First-principles data

Nb₄N₃ (#139), Sc diffusing by the vacancy mechanism, occupying the Nb lattice site, associated with a missing Nb atom by RPBE on r²SCAN geometries (remark: not checked against measurements) => solute-vacancy binding energy (positive if they attract) 0.07 eV
monoclinic HfO₂ (#14), Os substituting for Hf, charge +1, spin 3/2, about C1 symmetry, nucleus: Os with 6 O at 1.89 to 2.05 Å, part of the defect and with the most spin by DD-PBE0 on HSE06 geometries (remark: transition-metal guests' couplings missed their lab check; much of the isotropic part may be the PAW potential's error; the PAW potential made test molecules' isotropic parts too large; the orbital term is left out, and may be large; the isotropic part lacks core polarization) => isotropic ¹⁸⁹Os hyperfine coupling a -323 MHz
AlH(CH₃)₂Cl* → Al(CH₃)₂Cl* + H* on the Al-terminated Al₃Ta(110) surface by harmonic transition-state theory on r²SCAN+rVV10//rev-vdW-DF2 (remark: the same calculation in rev-vdW-DF2 missed its lab check on barriers) => log10 of the forward rate constant in s⁻¹ (200 °C) 9.3, log10 of the forward rate constant in s⁻¹ (300 °C) 9.7, log10 of the forward rate constant in s⁻¹ (400 °C) 10.0, log10 of the backward rate constant in s⁻¹ (300 °C, per site at unit coverages) 9.7
bare GaAs(110), N atom (bonded to 2 C and Hf; one of 2 alike) of intact adsorbed Hf(NMe2)4, coverage 0.74 per nm² by r²SCAN on r²SCAN+rVV10 geometries => Bader charge of N (ground state) -1.26 e, Bader charge of N (with the core hole, counting its charge) -1.19 e, adsorbate's gain of Bader electrons with the core hole (which overstates the charge transfer) 0.25
Co (#194), (0001) cleavage through a layer of interstitial B, B areal density 4.78 nm⁻², i.e. 1 per 4 in-plane primitive cells, uncharged cell, interlayer spacing 1.98 Å at the cut by PBEsol => largest atomic magnetic moment (at a rigid opening of 2.2 Å) 1.86 μB, largest atomic magnetic moment (rigidly separated, far apart) 1.86 μB
aqueous [As(C2O4)2(OH)2]⁻, octahedral, singlet, ligand bound by 4 carboxyl O; ligand, in any protonation state: oxalate by ωB97M-V/SMD//B3LYP-D4 with no outer waters => HOMO energy -10.673 eV, LUMO energy (may be a diffuse state) 0.331 eV, continuum solvation energy -223.1 kJ/mol, dipole moment (about the center of mass) 8.38 D
ferroelectric Pca2_1 Hf₀.₅Zr₀.₅O₂(111) film sandwiched between Ru(0001) electrodes under short-circuit conditions, 6 cation planes thick, ordered alloy, hcp Ru strained to fit the film, abrupt single-domain model, polarization counted from cubic fluorite, with Hf in place of all the outermost cations at its top interface, polarized toward the top interface by PBEsol on r²SCAN+rVV10 geometries (remark: not checked against measurements) => out-of-plane electric field in the film (negative if it opposes the polarization) 0.6 MV/cm
polar orthorhombic (Pca21) ZrO₂ with La on 6.25% of the cation sites and W on 3.12% of the cation sites, zero stress, single Zr₂₉La₂WO₆₄ SQS, homogeneous polarization switching via Pbcm, O ions crossing the cation planes by LDA (remark: the same calculation in r2SCAN+rVV10 missed its lab check; real films switch at far lower fields) => intrinsic coercive field from the path's steepest slope (forward) 14.6 MV/cm, intrinsic coercive field from the path's steepest slope (backward) 14.6 MV/cm
a-InGaZnO (In:Ga:Zn = 2:3:1), In atom (bonded to 6 O; 3.67 Å from the defect) at an O vacancy holding two H (charge 0; as two H on metals; the missing O was bonded to 1 In and 2 Ga; nearest metals In at 1.9 Å, Ga at 2.0 Å, Ga at 2.5 Å, Ga at 3.2 Å and Ga at 3.6 Å) by r2SCAN (remark: such values missed their lab check, which had only other elements; a learned potential made the glass; includes a lasting rearrangement of the glass) => quadrupole coupling C_Q of ¹¹⁵In 192 MHz, field-gradient asymmetry η 0.19
wurtzite GaN (P63mc), Sc on Ga's site next to interstitial N, charge +2, spin 1/2, about Cs symmetry, nucleus: N with 3 Ga at 1.92 to 1.96 Å and 1 Sc at 2.03 Å, 2.8 Å from the atom with the most spin, mean of 2 alike by HSE06 => net p spin on the atom (in its PAW sphere) 0.012 electrons
monoclinic ZrO₂ (#14), Cl–H complex (Cl_O–Hᵢ), q = -1, S = 1/2, 3-fold coordinated O site with a mean Zr–O distance of 2.09 Å, approximate C1 symmetry by PBEsol on HSE06 geometries => net spin on all the Cl atoms 0.02 electrons, net spin on all the H atoms 0.01 electrons, net spin on all the O atoms 0.28 electrons, net spin on all the Zr atoms 0.69 electrons
bimolecular gas-phase exchange InH(CH₃)₂ + BH₃ → InH₂(CH₃) + BH₂CH₃ by r²SCAN-D4//ωB97X-D3(BJ) (remark: not checked against measurements) => reaction enthalpy at 298 K -40.0 kJ/mol
gaseous SbO2F, name: fluorodioxoantimony by binary-encounter-Bethe (BEB) theory on G0W0 levels//ωB97X-D3(BJ) (remark: not checked against measurements) => total electron-impact ionization cross section at 15 eV 0.574 Å², total electron-impact ionization cross section at 20 eV 2.09 Å², total electron-impact ionization cross section at 30 eV 4.51 Å², total electron-impact ionization cross section at 50 eV 6.88 Å², total electron-impact ionization cross section at 70 eV 7.68 Å², total electron-impact ionization cross section at 100 eV 7.85 Å²
amorphous indium-gallium oxide (1:5 In:Ga), In atom (bonded to 6 O; 3.57 Å from the defect) at interstitial H (charge -1; as H on metal; nearest metals Ga at 1.5 Å, Ga at 2.7 Å, Ga at 2.8 Å, Ga at 2.9 Å and Ga at 3.1 Å) by r2SCAN (remark: such values missed their lab check, which had only other elements; a learned potential made the glass; usually not the lowest form at this charge) => quadrupole coupling C_Q of ¹¹⁵In 278 MHz, field-gradient asymmetry η 0.70
protonolysis reaction WCl₆ + (CH₃)₃CNH₂ → W((CH₃)₃CNH)Cl₅ + HCl in the gas phase by ωB97M-V//ωB97X-D3(BJ) (remark: this method missed its lab check on activation energies) => activation enthalpy at 298 K (from separated reactants, singlet path) 81.1 kJ/mol
bare Si0.5Ge0.5(100), with buckled dimers (p(2×2)), Ti atom (in Cl3Ti; bonded to 3 Cl, and to 2 Ge and 2 Si of the surface) of reacted TiCl4 (split into Cl3Ti (on Ge and Si) and Cl (on Si)), coverage 0.82 per nm² by PBEsol ΔSCF on r²SCAN+rVV10 geometries (remark: its lab check passed, but had no case like this; one random arrangement of the alloy; its calibration, in a metal, may not carry over; other products may be lower; less sure, as electrons probably drifted into a level that the hole pulls down; less sure for a transition metal in a compound) => core-level Ti 2p3/2 binding energy (from the vacuum level of the adsorbate-free surface, calibrated to one measured line) 460.28 eV
organosilicate glass (SiCOH) with CH3/Si = 1 (Si₂₂C₂₂O₃₃H₆₆ model), reaction Si-O + CH3OH → Si-OCH3 + H-O of one molecule with one Si-O bond, one bond selected for low E_product, r = 1.63 Å, θ(Si–O–Si) = 128°, nearest neighbors of attacked Si: 4 O, of leaving O: 2 Si by r²SCAN+rVV10 (remark: the glass is a bond-switching model) => zero-point correction to the energy of the molecule beside the bond before it reacts (relative to the free gas and the empty glass) 0.08 eV, zero-point correction to the transition-state energy (relative to the free gas and the empty glass) -0.01 eV, zero-point correction to the reaction energy (from the free gas and the empty glass) 0.06 eV
H/Ru(0001) (1 ML, fcc hollow), O atom (in C8H21HfO4; bonded to C and Hf; O-C 1.41 Å, O-Hf 1.94 Å; one of 2 alike) of reacted Hf(OEt)4 (turned into C8H21HfO4 (with H from the slab, on Ru)), θ = 0.63 nm⁻² by RPBE ΔSCF on r²SCAN+rVV10 geometries (remark: its lab check passed, but had no case like this; other products may be lower) => core-level O 1s binding energy (from the Fermi level, calibrated to one measured line) 530.68 eV
cubic In₂O₃, Al–N complex (Al_In–N_O), q = 0, point group C1 by RPBE at r²SCAN's lattice => bond length N-Al (at the defect) 1.995 Å, mean distance from Al to 5 O neighbours (for the defect's Al) 1.984 Å
reaction RhCp(CO)2* + O* → Rh(cyclo[CCHCHCHCH])(CO)2* + OH* on Rh(211) precovered with 7.9 O per nm², cell cross-section 1.78 nm^2 by harmonic transition-state theory on rev-vdW-DF2 (remark: this method missed its lab check on clean surfaces' barriers; the layer rearranges into a higher form than its reference, and a lower one may exist; an adsorbate's ring lies on the surface, and has nearly left its metal; the barrier may be too high, as the path starts above the reactants' lowest state; may be too fast, as any rise to the separated fragments isn't counted) => log10 of the forward rate constant in s⁻¹ (200 °C, per site at unit coverages) -2.0, log10 of the forward rate constant in s⁻¹ (300 °C, per site at unit coverages) 0.7, log10 of the forward rate constant in s⁻¹ (400 °C, per site at unit coverages) 2.6
RuH₂(PF₃)₄(a) → RuH₂(PF₃)₃(a) + PF₃(a) on Al-terminated RuAl(100) with 4.3 adsorbed C₂H₅ per nm², cell cross-section 1.61 nm^2 by RPBE//rev-vdW-DF2 (remark: the barrier may be too high, as the path starts above the reactants' lowest state; the clean surface's value is doubtful) => energy of the transition state less that on the clean surface, both relative to the gas 3.22 eV
hydroxylated wurtzite ZnO(0001), with 5.6 bridging OH per nm², recoil ejection of OH from the surface, kick along the outward normal to the group OH as a whole, which has 3 O-Zn bonds to the surface and whose O lies 0.96 Å below the highest atom, 1.08 nm² cell at 0 K, one trajectory after a recoil of 4.499 eV by r²SCAN molecular dynamics => largest displacement in the slab (as the OH comes clear) 0.31 Å
orthorhombic Sb₂Se₃, Cl interstitial by HSE06 (remark: a lower state may be missing; the guest may have taken a host atom's site; a further charge may be stable; this method missed its lab check) => highest stable charge 3 e
a Si vacancy near the interface of Al2O3 on Si(001), 3.0 Å into the Si from interface 2, the lower (001) face of Si against Al2O3, at a site bonded to 4 Si by TASK (remark: one site in one model; includes a wider rearrangement of the stack; not converged with the cell's size; the same calculation in HSE06 missed its lab check) => effective correlation energy U (charge -2) 0.62 eV